Calculated properties

Q: What does r2SCAN give for a Si atom occupying a Ga lattice site in orthorhombic AuGa in Pnma, orthorhombic (Si doping level: 12.5%)?
A: The near-Fermi-level density of states (DOS, window half-width ≈ 0.4 eV) is 0.250 states/eV per atom.